Compound	Symmetry	System	measured	Method	Electron work function [eV]
(001) RhErP surface	#62	-	-	DFT-r2SCAN	3.9
(211) Au2Mg surface	#139	-	-	DFT-r2SCAN	4.1
Ta2NiAs	P21/m	(001) surface, no spin	-	DFT-r2SCAN	3.5
(10-10) Nb5Ge3B surface	#193	-	-	DFT-r2SCAN	4.6
(101) FeB-type CuLa surface	-	-	-	r²SCAN+rVV10	2.5
(0001) Os3W surface	#194	-	-	DFT-r2SCAN	5.0
HfTc2Sb	Fm-3m	(110) surface	-	r²SCAN+rVV10	4.2
(211) Zr3Si surface	#86	-	-	DFT-PBEsol	4.0
(010) WNb surface	#65	-	-	r²SCAN+rVV10	4.8
(011) OsNbTi surface	#63	-	-	DFT-r2SCAN	3.8
Nd2BC	C2/m	(20-1) surface	-	vdW-DF3-opt2	3.4
(010) In2SbTe3 surface	#71	-	-	RPBE	4.2
SrCu2Sb2	P4/nmm	(100) surface	-	r²SCAN+rVV10	4.1
(001) CoSc3C4 surface	#71	-	-	DFT-r2SCAN	2.0
(01-12) Ga4Co5Mn surface	#166	-	-	DFT-r2SCAN	4.5
(111) Hf3MgN surface	#221	-	-	DFT-r2SCAN	4.3
NdMg5Ni	Cmcm	(010) surface, no spin	-	DFT-PBEsol	3.3
(103) Zn2Au2K surface	#139	-	-	r²SCAN+rVV10	3.4
(100) Zr2Sc6N surface	#15	-	-	DFT-r2SCAN	4.0
(001) AlCu2La2 surface	#71	-	-	r²SCAN+rVV10	2.2
(110) V3TaC2 surface	#74	-	-	DFT-r2SCAN	4.5
(10-11) OsTi11B24 surface	#166	-	-	DFT-r2SCAN	4.6
(110) TiHfAs surface	#139	-	-	DFT-r2SCAN	3.7
(010) Cd2Rh2B surface	#63	-	-	DFT-r2SCAN	3.8
(20-21) Cu3Pt2Lu surface	#191	-	-	r²SCAN+rVV10	4.3
(107) Cu4Ti3 surface	#139	-	-	DFT-r2SCAN	4.2
(010) Ga2PdZr surface	#62	-	-	DFT-r2SCAN	4.4
(111) fcc In surface	-	-	In (I4/mmm): work function 4.09 eV (polycrystal, photoelectric effect)	r²SCAN+rVV10	4.0
(110) NiTbGe2 surface	#63	ISPIN = 1	-	DFT-r2SCAN	3.4
(11-3) In3Au4Li2 surface	#12	-	-	DFT-r2SCAN	4.0
(01-15) Ir3FeSm2 surface	#166	-	-	DFT-r2SCAN	3.5
Bi3Se4	R-3m	(0001) surface	-	r²SCAN+D4	4.6